[GGA-PBEsol] monoclinic V7CrC4O4 [Cm]: V–neighbour distance averaged over the 6 closest atoms = 2.080 Å, Cr–neighbour distance averaged over the 6 closest atoms = 2.103 Å
[r2SCAN meta-GGA] orthorhombic Ti3VO8 [C222]: V–neighbour distance averaged over the 6 closest atoms = 1.926 Å
[r2SCAN meta-GGA] TiV7O16 [P1]: V–neighbour distance averaged over the 6 closest atoms = 1.934 Å
[HSE06 hybrid DFT] monoclinic Cs2TaVCl12 [P2/m]: V–neighbour distance averaged over the 6 closest atoms = 2.247 Å, Ta–neighbour distance averaged over the 6 closest atoms = 2.352 Å